Formula	Case	Functional	Remark	Quadrupole coupling C_Q of ¹⁷O [MHz]	Field-gradient asymmetry η
amorphous form of InGaZnO4	O atom (bonded to 1 In, 1 Ga and 1 Zn; 3.45 Å from the defect) at an O vacancy (charge 0; the missing O was bonded to 2 In and 2 Zn; nearest metals In at 1.4 Å, Zn at 1.8 Å, In at 2.4 Å, Zn at 2.8 Å and In at 3.8 Å)	r2SCAN	such values missed their lab check; a learned potential made the glass	5.73	0.64